First-principles data

Q: What does DFT (LDA) give for the (10-10) 4H-germanium surface (3.5 Å film, hydrogen-capped)?
A: The IP is 4.82 eV.

Task: estimate the HSE06@PBE result for the (11-20) rhombohedral Li<sub>4</sub>NCl surface in R-3m (5.4 Å film).
Answer: electron affinity χ 1.48 eV

Q: What does DFT-PBE give for Si replacing As (Si<sub>As</sub>) (site 1 of 3) in rhombohedral In<sub>2</sub>Ga<sub>2</sub>PAs<sub>3</sub> in R3m (1 in 12)?
A: The a is 4.165 Å, the c lattice constant is 41.21 Å, the ⟨d⟩ from the doped site to its 4 NNs is 2.535 Å and the relative change in volume per atom is -0.362 %.

Q: What does DFT-PBEsol give for Y2CH2 in P-3m1?
A: The ΔH<sub>f</sub> is -0.61 eV per atom.

Task: estimate the r2SCAN+rVV10 result for rhombohedral HfTa<sub>4</sub>C<sub>5</sub> (tetratantalum hafnium pentacarbide) in R-3m.
Answer: ΔH<sub>f</sub> -0.85 eV per atom

Q: What does DFT-PBE give for Fe substituting for Mn (site 1 of 2) in YMn2O4 in C2/c (12.5% Fe) (remark: not the ground state)?
A: The a is 8.914 Å, the b-axis length is 8.673 Å, the c lattice constant is 6.356 Å, the ⟨d⟩ from the doped site to its 4 NNs is 2.022 Å and the relative change in volume per atom is -0.574 %.

Q: What does DFT-PBEsol give for the (100) surface of ZrGeSb in P4/nmm (7.6 Å film) (remark: doubtful)?
A: The density of states within about 0.2 eV of the Fermi energy is 0.584 states/eV per atom.

Q: What does DFT-PBE give for In substituting for Pb in Ta6SnPb in Pm-3 (1 in 4) (remark: doubtful: it includes the strain energy of another functional's geometry)?
A: The substitution energy is -0.63 eV.